First-principles data

crystal	space group	system	method	remark	result
Ta5Mo	P-3m1	molybdenum-site manganese, 1/6 substitution	MACE-MPA-0 (machine-learned potential)	-	substitutional energy 0.2 eV
TaW3S4Se4	Cm	-	rev-vdW-DF2	doubtful: it includes the strain energy of another functional's geometry	formation energy from the elements -0.9 eV/atom
LaRu2Sb2	I4/mmm	-	DFT-PBEsol	-	bulk modulus B_0 122 GPa
lithium azide (LiN3)	C2/m	-	HISS	-	theoretical direct band gap 6.156 eV
LaScSe2	R-3m	(11-20) facet, d_slab = 4.0 Å	HSE12s	doubtful: it includes the strain energy of another functional's geometry	γ_surf 0.8 J m⁻²
Ta5W	P4/mmm	-	PET-OMat-S (machine-learned potential)	-	mean atomic volume 18 Å3/atom
Mo5B2P	Fmmm	boron-site carbon, 1/8 substitution	PET-OMAD-S (machine-learned potential)	-	substitutional energy 1.6 eV
KLuO2	P63/mmc	neutral Lu vacancy, 32-atom cell	hybrid DFT (HSE06)	-	theoretical largest energy gap near the Fermi level 4.030 eV; theoretical HOMO-LUMO energy gap ΔE_HL 0.000 eV; total spin magnetic moment of the cell 3 μ_B; largest local magnetic moment (spin contribution) 0.439 μ_B
Sc2InAlC	P4/mmm	indium-site gallium, 1/6 substitution	hybrid DFT (HSE06)	-	electronic DOS in a window of about ±0.4 eV centered on the Fermi energy 0.159 states/eV per atom
NaAg2BiBr6	R3	Pt substituting for Na, 1 in 4	DFT (r2SCAN)	-	unit cell dimension a 7.201 Å; change in average atomic volume -1.987 %
La3Mn2Sb3O14	R-3m	antimony-site bismuth, 1/6 substitution	r2SCAN+rVV10	-	total spin magnetic moment of the cell 18 μ_B; largest local magnetic moment (spin contribution) 4.369 μ_B
La2Zn4SnGe3	P-4m2	neutral B interstitial, 30-atom cell	HSE12s	-	electronic DOS in a window of about ±0.4 eV centered on the Fermi energy 0.240 states/eV per atom